Within HSE06, TaNbFe (Fmmm, no. 69) is found to have a volume of 15.4 Å³/atom.
Within PBEsol+DMFT, MoFe3 (Cmcm, no. 63) is found to have a largest screened d-shell local moment in the paramagnetic phase of 2.042 Bohr magnetons and a largest equal-time local magnetic moment of any d shell of 2.489 Bohr magnetons.